DFT results

clean Mo(110) surface, surface Mo atom (bonded to 10 Mo, and to C and O of the adsorbate; 0.1 Å above the adsorbate-free surface's top heavy atom) beside intact adsorbed acetic acid, coverage 0.89 per nm²
functional: PBEsol ΔSCF on r2SCAN+rVV10 geometries
EB(Mo 3d5/2) (EF = 0, calibrated to one experimental line): 227.77 eV
EB(Mo 3d5/2) − EB(substrate Mo 3d5/2): -0.12 eV